Computed values

* AgAuS$_{4}$Y$_{2}$ (space group Pm, no. 6): r2SCAN average bond length from Ag to its 5 closest atoms 2.698 Å, average bond length from Au to its 5 closest atoms 2.712 Å